Simulation summary

crystal & symmetry & functional & unscreened free-carrier plasma energy ħω_p [eV] & lowest bare plasma energy over all polarisations [eV] & lowest bulk plasmon energy [eV] & total solar absorptance of an opaque surface [%] & visible transmittance T_vis at a film thickness of 10 nm [%] & bandwidth of hyperbolic dispersion [eV] \\
\hline
V2Ru & I4/mmm & r2SCAN & 5.76 & 5.23 & 10.69 & 37 & 10 & 0.00 \\